## Sc12Co6Si [#204]
r2SCAN results
magnon bandwidth: 284 meV

## CoIr2Te6 [#12]
r2SCAN results
magnon bandwidth: 256 meV